When the (100) Ir3 Y1 surface [C2/m, monoclinic] (8.6-Å-thick slab) is calculated with HSE06, the density of states within about 0.2 eV of the Fermi level is 0.624 states/eV per atom.
We ran PBEsol on Al1 In1 Si2 Sr3 [Imm2, orthorhombic] and found that its density of states within about 0.2 eV of the Fermi level is 0.306 states/eV per atom.
When zinc at the magnesium position in Ca3 Mg1 Sr1 [Pm$\bar{3}$m, cubic] (1/6 substitution) is calculated with r2SCAN+rVV10, the density of states within about 0.4 eV of the Fermi level is 0.984 states/eV per atom.
When the (110) surface of IrGeP [Pmn21] (10.1 Å film) is calculated with HISS, the surface energy is 1.68 J/m2.
When the (100) surface of CaPSe3 [P21/c] (11.3 Å film) is calculated with vdW-DF2 (remark: doubtful: it includes the strain energy of another functional's geometry), the surface energy is 0.33 J/m2.
When the (10$\bar{1}$0) Co1 Sn8 surface [P$\bar{6}$2m, hexagonal] (6.9-Å-thick slab) is calculated with r²SCAN, the surface energy is 0.27 J/m2.
We ran r²SCAN on Mo1 O8 Pb3 [Immm, orthorhombic] and found that its volume is 14.2 Å³/atom.
When the (100) surface of Ti2NbCN2 [I4mm] (7.6 Å film) is calculated with PET-OMat-S (machine-learned potential), the surface energy is 2.65 J/m2.
We ran PET-OMat-S (machine-learned potential) on Ca2 Ni1 [Pnma, orthorhombic] and found that its shear modulus (Hill average) is 14.32 GPa, its Young's modulus (Hill average) is 36.11 GPa, its Poisson's ratio (Hill average) is 0.261, its longitudinal speed of sound in a polycrystal is 4.057 km/s, its transverse speed of sound in a polycrystal is 2.307 km/s and its elastic Debye temperature is 249.8 K.
We ran PET-MAD-S 1.6+D3(BJ) (machine-learned potential) on InGa3BP5 [R3m] (remark: without LO-TO splitting) and found that its highest zone-center phonon is 723 cm-1.
We ran r2SCAN+SOC on iodine at the tellurium position in C2 Te1 Y4 [P2$_{1}$/m, monoclinic] (1/4 substitution) and found that its density of states within about 0.4 eV of the Fermi level is 0.462 states/eV per atom.
As measured, InAs (F-43m) has a work function of 4.9 eV (single crystal, (110) face, n-type). When the (110) rock salt indium arsenide surface (16.0-Å-thick slab) is calculated with PBEsol, the work function is 4.64 eV.
We ran MS-PBEl on the (110) surface of La2InGa [P4/mmm] (5.4 Å film) (remark: doubtful) and found that its density of states within about 0.2 eV of the Fermi level is 0.758 states/eV per atom.
We ran HSE06 on a neutral Ga vacancy (site 2 of 4) in In3Ga4AlN8 [R3m] (48-atom cell) and found that its computed widest gap near the Fermi level is 0.298 eV, its computed gap between filled and empty levels is 0.298 eV, its net spin moment of the cell is 3 μB and its largest spin moment on one atom is 0.644 μB.
When the (11$\bar{2}$0) Cu1 O1 S1 Zn1 surface [P3m1, trigonal] (10.0-Å-thick slab) is calculated with PBEsol, the surface energy is 0.56 J/m2.
When S4 Ta3 [P6$_{3}$/m, hexagonal] is calculated with PBEsol, the density of states within about 0.4 eV of the Fermi level is 0.370 states/eV per atom.
We ran HSE06 on Ag2 Ca1 In1 [Fm$\bar{3}$m, cubic] and found that its density of states within about 0.2 eV of the Fermi level is 0.364 states/eV per atom and its mean Fermi velocity is 9.274 10⁵ m/s.
When a neutral Te-on-Se antisite (site 2 of 2) in Hg2SeTe [R3m] (32-atom cell, from the pure elements) is calculated with HSE06 (remark: doubtful: it includes the strain energy of another functional's geometry), the formation energy is 0.05 eV.
When gold at the gallium position in β-gallium selenide (1/16 substitution) is calculated with HSE06+D3(BJ) (remark: doubtful: the step to a band edge, which was taken from another method's bands, may not hold here), the computed gap between filled and empty levels is 0.504 eV.
Experiment gives Al2Te3 (defect wurtzite) a density of 4.5 g/cm³. When aluminum telluride [R$\bar{3}$, rhombohedral] is calculated with r²SCAN, the density is 5.270 g/cm³, the mean distance to the nearest neighbour is 2.798 Å, the lattice constant a is 6.961 Å, the lattice constant c is 19.68 Å and the mean distance from Al to its 6 nearest neighbours is 2.806 Å.
We ran HSE06 on neutral antimony on the selenium site (site 1 of 2) in Ge3 Sb2 Se2 Te4 [Cm, monoclinic] (33 atoms per supercell, pure elements as reference) (remark: doubtful: it includes the strain energy of another functional's geometry) and found that its formation energy is 0.70 eV.
We ran HISS on the (11$\bar{2}$0) Al1 Ba2 Ga1 Pd6 surface [R$\bar{3}$, rhombohedral] (13.3-Å-thick slab) (remark: doubtful: it includes the strain energy of another functional's geometry) and found that its surface energy is 1.02 J/m2.
We ran PBEsol on Ag2 Cu3 [I4/mmm, tetragonal] and found that its density of states within about 0.2 eV of the Fermi level is 0.295 states/eV per atom, its shear modulus (Hill average) is 35.17 GPa, its Young's modulus (Hill average) is 97.49 GPa, its elastic constant C11 is 186.6 GPa, its elastic constant C12 is 106.6 GPa and its elastic constant C13 is 138.0 GPa.
When Sc substituting for Zn in Cu2ZnGeTe4 [I-4] (1 in 4) is calculated with PBEsol, the computed gap between filled and empty levels is 0.000 eV and the computed widest gap near the Fermi level is 0.222 eV.
We ran HSE06 on the (010) Bi1 F1 O3 S1 surface [P2$_{1}$/m, monoclinic] (14.2-Å-thick slab) (remark: doubtful: it includes the strain energy of another functional's geometry) and found that its surface energy is 0.24 J/m2.
When C3 Mo1 Si3 Ti8 [Cmcm, orthorhombic] (large pair separation) is calculated with r²SCAN, the shortest distance between the two Mo atoms is 4.232 Å.
We ran r²SCAN on a (10-10) film of Ti6NiAs2 (about 12 Å thick (on the ordered crystal's own axes), with Hf for the outermost Ti) and found that its density of states within about 0.2 eV of the Fermi level is 0.693 states/eV per atom, its spin polarisation near the Fermi level is 5.30 % and its largest spin moment on one atom is 0.374 μB.
We ran r2SCAN+rVV10 on manganese at the gold position in Au1 Co2 S4 [I4$_{1}$/amd, tetragonal] (1/4 substitution) and found that its substitution energy is -2.08 eV.
We ran HISS on the (010) surface of InGaP2 [Cm] (6.0 Å film) and found that its electron affinity is 4.59 eV.
When aluminum at the indium position (site 3 of 4) in As7 Ga3 In4 [Cm, monoclinic] (1/12 substitution) is calculated with r²SCAN, the substitution energy is -0.51 eV.
When As1 Au1 O4 [I$\bar{4}$, tetragonal] is calculated with r²SCAN, the electron effective mass is 2.10 m_e.
We ran MACE-MPA-0 (machine-learned potential) on lead at the bismuth position (next to 1 Bi, 6 Ca and 1 Zn) in Bi3 Ca2 Zn2 [P$\bar{1}$, triclinic] (1/12 substitution) and found that its substitution energy is 0.47 eV.